{"compound": "trigonal lutetium copper zinc arsenide LuCuZnAs2", "space_group": "P3m1, no. 156", "method": "PBEsol", "density of states within about 0.2 eV of the Fermi level [states/eV per atom]": 0.077}